At the r2SCAN+rVV10 level, a two-dimensional (2D) nanosheet of TcAg₂I₆ (R3̄) (number of layers: 2) (remark: doubtful: the average over energy may be far from the value at the Fermi level itself, and can even change the other way) shows a DOS near E_F (about ±0.2 eV) of 1.003 states/eV per atom.

According to r2SCAN, CsKLi2Cd2O4 (Cm) has a modulus of rigidity (Hill average) of 14.76 GPa, a VRH-averaged elastic modulus E of 40.35 GPa, a mixing energy relative to CsLiCdO₂ and KLiCdO₂ in the C2/m structure of 11.91 meV per atom, a Poisson's ratio from the Hill-averaged bulk and shear moduli of 0.367, a longitudinal wave speed c_L in a polycrystal of 3.829 km s⁻¹ and an isotropic aggregate V_S of 1.756 km s⁻¹.

At the BLYP level, a neutral Te-site vacancy (site 1 of 6) in ZnHgCd₄Te₆ (Cm) (relative to the pure elements, supercell of 36 atoms) (remark: doubtful: it includes the strain energy of another functional's geometry) shows a formation enthalpy of 1.7 eV.

According to LDA, the (100) surface plane of Ag₂Au₂La (I4/mmm) (slab thickness = 6.0 Å) has a DOS near E_F (about ±0.2 eV) of 0.538 states/eV per atom.

At the r2SCAN level, PoGa₂Se₄ (I4/m) shows an E_f of -0.6 eV per atom.

At the r2SCAN+rVV10 level, neutral Sn on the Au site (next to 3 Bi, 2 Cu and 3 Sn) in BiSn₃Cu₂Au₂ (P3m1) (32 atoms per supercell) shows a DOS near E_F (about ±0.4 eV) of 0.390 states/eV per atom.

At the r2SCAN+SOC level, the (101̄1) surface plane of Sn₄AuPd₂ (R3̄m) (slab thickness = 11.2 Å) (remark: doubtful: it includes the strain energy of another functional's geometry) shows a specific surface energy of 0.7 J/m2.

According to r2SCAN, La4PdZn (P4/mcc) has a DOS near E_F (about ±0.4 eV) of 1.201 states/eV per atom.

According to r2SCAN, the (100) surface of YNbSi (I4/mmm) (7.9 Å film) has a DOS near E_F (about ±0.2 eV) of 1.123 states/eV per atom.

At the r2SCAN level, Os₂PuSi₂ (I4/mmm) shows a net magnetic moment μ of 1.1 μB/atom.

At the TPSS level, neutral Ru on the Sn site in SnRu₂Zr (Fm3̄m) (relative to the pure elements, supercell of 32 atoms) (remark: doubtful: it includes the strain energy of another functional's geometry) shows a formation enthalpy of 3.3 eV.

According to vdW-DF-C09, a neutral Al-site vacancy (next to 8 Ru) in Al₈CoRu₇ (Cmmm) (32 atoms per supercell) has a DOS near E_F (about ±0.4 eV) of 0.866 states/eV per atom.

At the HSE06 level, Sn₂Cu₉Mg (R3̄m) shows a DOS near E_F (about ±0.4 eV) of 0.270 states/eV per atom.

At the PBEsol level, vanadium on the Cd site in wurtzite CdSe (1-in-18 replacement) (remark: doubtful: the moment doesn't fit the electron count, so bands are partly filled on this k-mesh) shows a M_tot per cell of 2.75 μB and a max. atomic spin moment m_s of 2.215 μB.

At the r2SCAN+D3(BJ) level, a two-dimensional (2D) nanosheet of PoSbBr (P3m1) (number of layers: 2) (remark: doubtful) shows a valence band maximum below the vacuum level of 6.5 eV.

According to r2SCAN, the (010) surface of Cd5Se3Te2 (R3m) (6.6 Å film) has an electron affinity (EA) of 3.9 eV.